optB88-vdW//rev-vdW-DF2 gives the reaction SiH3N(CH3)2* → SiH2N(CH3)2* + H* on Si-terminated TaSi2(10-12) precovered with 17.7 Ta per nm² (1.53 nm² cell) (remark: the same calculation in rev-vdW-DF2 missed its lab check on clean surfaces' barriers; the layer has a lower arrangement that the search missed; the clean surface's value is doubtful) a ΔE_TS relative to the clean surface (gas-phase reference for both) of -1.96 eV.
r2SCAN+rVV10 predicts that the reaction Ti-O + H2S → Ti-SH + H-O of one molecule with one Ti-O bond in a-TiO2 (in the product state for one representative 1.96 Å Ti–O bond, attacked Ti initially coordinated by 6 O, leaving O by 3 Ti at 99° and 102° to that bond) (remark: a learned potential made the glass; other bonds change too; the attacked bond doesn't fully break) has a distance of the departing oxygen atom from the attacked titanium atom of 2.10 Å, a Ti(attacked)–S(molecule) distance of 2.65 Å, a distance d(S–H) between the molecule's S and the H being transferred of 2.48 Å and an internuclear distance r from the migrating H to the leaving-group O of 1.04 Å.
r2SCAN gives a Zn atom (bonded to 4 O; to 3 O without the defect; 3.75 Å from the defect) at interstitial H (charge -1; as H on metal; nearest metals Zn at 1.6 Å, Zn at 1.7 Å, In at 2.8 Å, Zn at 2.8 Å and Zn at 3.3 Å) in amorphous In-Zn oxide (In:Zn = 1:2) (remark: not checked against measurements; a learned potential made the glass; usually not the lowest form at this charge; without the cell's charged background, about 0.2 eV higher per unit of positive charge; with the core hole its sign may differ) a Zn 1s binding energy shift in the initial-state approximation, relative to the Zn mean in the pristine film of -0.28 eV and a ΔE_B(Zn 1s, initial state) with respect to the same site in the defect-free cell of -0.72 eV.
r2SCAN with half a core hole gives an O atom (of a hydroxyl; neighbours In at 2.12 Å (which has 5 O), In at 2.21 Å (6 O); H at 0.993 Å; 0.99 Å from the defect) at interstitial H (charge +1; as a hydroxyl; nearest metals In at 2.6 Å, In at 2.7 Å, In at 2.8 Å, In at 2.9 Å and In at 3.1 Å) in a-InZnO (In:Zn = 5:1) (spectrum broadened by 1 eV, photon energies calibrated using the experimental ZnO peak) (remark: not checked against measurements; a learned potential made the glass) an O K-edge absorption cross section at the 1st of 3 peaks of 0.70 Mb, an O K-edge XANES peak height (absolute cross section, 2nd of 3 peaks) of 1.44 Mb and an O K-edge NEXAFS cross section at the 3rd of 3 maxima of 0.43 Mb.
PBEsol gives the band of the O-H stretch of hydrogen-bonded OH bonded to Si (one mode per cell) at the reacting site after the step O-Ru(C5H5)* + H2O → O-Ru(OH)* + CpH (earlier: RuCp2 binds at O-H and loses Cp as CpH) on α-cristobalite SiO2(101) slab bearing 4.9 single silanols (≡Si-OH) per square nanometer of surface (1.6 nm² surface cell) (remark: not checked against measurements; the product may have lower forms) an infrared intensity I_⊥ (per cell, field perpendicular to the surface plane) of 59 km/mol.
ωB97M-V/SMD//B3LYP-D4 gives the aqueous oxidation of the Si-Si bond of SiH3-SiH3 (a cluster model of silicon) by H2O2 with HCl (3 more explicit waters, c(etchant) = 1 mol/L, etchant preassembled, oxidation in multiple steps) (remark: this method missed its lab check; in ωB97M-V/SMD it lies below a neighboring minimum, so is no barrier from that side) a relative free energy ΔG of transition state 2 (Si–O formation with rupture of Si–Si and O–O) at 25 °C with the separated reactants taken as zero of 133.0 kJ mol⁻¹.
r2SCAN on r2SCAN+rVV10 geometries gives a Ga atom (bonded to 3 C, and to O of the surface) of intact adsorbed GaEt3 on bare monoclinic ZrO2(-111) (coverage 0.75 per nm²) a Bader charge on Ga in the ground state of 1.36 e, a final-state partial charge on Ga from Bader analysis, including the charge of the core hole of 1.63 e and an extra electrons in the adsorbate's Bader volumes with the core hole relative to the ground state (overestimate of charge transfer) of 0.19.
r2SCAN+rVV10 predicts that wurtzite-type ZnO with sodium substituted on 16.7% and boron on 16.7% of the cation sites (0 GPa, Zn32Na8B8O48 quasirandom supercell, single configuration) has an average Z*_Born(Zn) for directions perpendicular to c of 2.02 e, an average Born effective charge of Zn, ∥ c of 2.10 e, an average Z*_Born(Na) for directions perpendicular to c of 1.03 e, an average Born effective charge of Na, ∥ c of 1.06 e, an average Z*_Born(B) for directions perpendicular to c of 2.22 e and an average Born effective charge of B, ∥ c of 2.46 e.